Calculated properties

r2SCAN meta-GGA predicts that AlS (aluminum monosulfide) (Fm-3m) has a volume of 17.1 Å³ per atom.